Calculated properties

crystal & space group & functional & longitudinal speed of sound in a polycrystal [km/s] & transverse speed of sound in a polycrystal [km/s] & elastic Debye temperature [K] \\
\hline
L12 YAl₃ & Pm3̄m, no. 221 & PET-OMAD-S (machine-learned potential) & 6.564 & 4.044 & 499.1 \\